First-principles data

non-spin-polarized r2SCAN+rVV10//rev-vdW-DF2 in VASP predicts that the reaction cyclo[CH2CH2CH2CHCH]* → cyclo[CH2CH2CHCHCH]* + H* on Cu(111) (remark: the same calculation in rev-vdW-DF2 missed its lab check; these minima needn't be the lowest) has a forward barrier from the local minimum just before the transition state of 1.094 eV and a reverse barrier from the local minimum just after the transition state of 0.400 eV.

non-spin-polarized r2SCAN+rVV10//rev-vdW-DF2 gives SiH2F* → SiHF* + H* on Mo(321) (remark: the same calculation in rev-vdW-DF2 missed its lab check; these minima needn't be the lowest) a forward barrier from the local minimum just before the transition state of 0.070 eV and a reverse barrier from the local minimum just after the transition state of 0.451 eV.

non-spin-polarized r2SCAN+rVV10//rev-vdW-DF2 in VASP gives cleavage of adsorbed CCHCHCHC into adsorbed CCHCHCC and H on IrAl(110) (remark: the same calculation in rev-vdW-DF2 missed its lab check; these minima needn't be the lowest) a forward barrier from the local minimum just before the transition state of 0.856 eV and a reverse barrier from the local minimum just after the transition state of 0.674 eV.

non-spin-polarized r2SCAN+rVV10//rev-vdW-DF2 gives the reaction RuO(CH2CHCH2)* → Ru(CH2CHCH2)* + O* on Ru(0001) (remark: the same calculation in rev-vdW-DF2 missed its lab check; these minima needn't be the lowest) a forward barrier from the local minimum just before the transition state of 0.211 eV and a reverse barrier from the local minimum just after the transition state of 0.422 eV.

non-spin-polarized r2SCAN+rVV10//rev-vdW-DF2 in VASP gives cleavage of adsorbed SiClF into adsorbed SiF and Cl on NiSi(010) (remark: the same calculation in rev-vdW-DF2 missed its lab check; these minima needn't be the lowest) a forward barrier from the local minimum just before the transition state of 0.065 eV and a reverse barrier from the local minimum just after the transition state of 0.465 eV.

non-spin-polarized r2SCAN+rVV10//rev-vdW-DF2 in VASP predicts that the reaction Si3H8* → SiH3SiH2SiH2* + H* on CoSi2(111) (remark: the same calculation in rev-vdW-DF2 missed its lab check; these minima needn't be the lowest) has a forward barrier from the local minimum just before the transition state of 0.225 eV and a reverse barrier from the local minimum just after the transition state of 0.789 eV.

non-spin-polarized r2SCAN+rVV10//rev-vdW-DF2 in VASP gives the reaction HCl* → Cl* + H* on hexagonal MoSi2(10-11) (remark: the same calculation in rev-vdW-DF2 missed its lab check; these minima needn't be the lowest) a forward barrier from the local minimum just before the transition state of 0.211 eV and a reverse barrier from the local minimum just after the transition state of 1.574 eV.

non-spin-polarized r2SCAN+rVV10//rev-vdW-DF2 in VASP gives the reaction SiBrI* → SiI* + Br* on C54-TiSi2(111) (remark: the same calculation in rev-vdW-DF2 missed its lab check; these minima needn't be the lowest) a forward barrier from the local minimum just before the transition state of -0.003 eV and a reverse barrier from the local minimum just after the transition state of 0.499 eV.

non-spin-polarized r2SCAN+rVV10//rev-vdW-DF2 in VASP predicts that the reaction CH3NH* → CH3N* + H* on ε-TaN(10-11) (remark: the same calculation in rev-vdW-DF2 missed its lab check; these minima needn't be the lowest) has a forward barrier from the local minimum just before the transition state of 0.720 eV and a reverse barrier from the local minimum just after the transition state of 0.767 eV.

non-spin-polarized r2SCAN+rVV10//rev-vdW-DF2 in VASP predicts that the reaction C2H2* → 2 CH* on TaSi2(10-12) (remark: the same calculation in rev-vdW-DF2 missed its lab check; these minima needn't be the lowest) has a forward barrier from the local minimum just before the transition state of 0.716 eV and a reverse barrier from the local minimum just after the transition state of 1.137 eV.

non-spin-polarized r2SCAN+rVV10//rev-vdW-DF2 gives CH2NH2* → CH2NH* + H* on W(110) (remark: the same calculation in rev-vdW-DF2 missed its lab check; these minima needn't be the lowest) a forward barrier from the local minimum just before the transition state of 0.945 eV and a reverse barrier from the local minimum just after the transition state of 1.727 eV.

non-spin-polarized r2SCAN+rVV10//rev-vdW-DF2 in VASP predicts that the reaction Al(C2H5)* + H* → Al* + C2H6* on γ-TiAl(110) (remark: the same calculation in rev-vdW-DF2 missed its lab check; these minima needn't be the lowest) has a forward barrier from the local minimum just before the transition state of 1.632 eV and a reverse barrier from the local minimum just after the transition state of 1.142 eV.

non-spin-polarized r2SCAN+rVV10//rev-vdW-DF2 predicts that the reaction SiH3I* → SiH3* + I* on CsCl-type RuSi(110) (remark: the same calculation in rev-vdW-DF2 missed its lab check; these minima needn't be the lowest) has a forward barrier from the local minimum just before the transition state of 0.135 eV and a reverse barrier from the local minimum just after the transition state of 0.386 eV.

non-spin-polarized r2SCAN+rVV10//rev-vdW-DF2 in VASP gives the reaction AlH2(Cp)* → AlH2* + (Cp)* on Al3Ti(110) (remark: the same calculation in rev-vdW-DF2 missed its lab check; these minima needn't be the lowest) a forward barrier from the local minimum just before the transition state of 0.881 eV and a reverse barrier from the local minimum just after the transition state of 0.274 eV.

non-spin-polarized r2SCAN+rVV10//rev-vdW-DF2 in VASP gives cleavage of adsorbed Ti(NH2)Cl4 into adsorbed Ti(NH2)Cl3 and Cl on TiN(100) (remark: the same calculation in rev-vdW-DF2 missed its lab check; these minima needn't be the lowest) a forward barrier from the local minimum just before the transition state of 0.764 eV and a reverse barrier from the local minimum just after the transition state of 1.297 eV.

non-spin-polarized r2SCAN+rVV10//rev-vdW-DF2 in VASP predicts that the reaction Si2H6* → SiH3SiH2* + H* on δ-Ni2Si(100) (remark: the same calculation in rev-vdW-DF2 missed its lab check; these minima needn't be the lowest) has a forward barrier from the local minimum just before the transition state of 0.016 eV and a reverse barrier from the local minimum just after the transition state of 0.014 eV.